First-principles data

NaNbSe2 [P6_3/mmc] by r²SCAN+rVV10 -> theoretical density 5.64 g cm⁻³, energy above the convex hull of competing phases -41 meV atom⁻¹, atomisation energy per atom 4.53 eV/atom
Cs8Mn3F16 [P4/mmm] by r²SCAN+U (remark: the magnetic order is undecided) -> highest magnetic moment on any atom 3.75 μB, spontaneous magnetization 0.26 T, absolute DOS spin polarization at EF 100 %, magnetic energy difference ΔE = E_other − EFM (lowest-energy other order) 0.0 meV per magnetic atom
Ag2HgSF2 [Cmcm] by r²SCAN -> ΔEf -0.87 eV/atom
MoTcBr7 [Amm2] by r²SCAN+rVV10 -> highest magnetic moment on any atom 1.88 μB, spontaneous magnetization 0.00 T, magnetic energy difference ΔE = E_other − EFM (lowest-energy other order) -75.5 meV per magnetic atom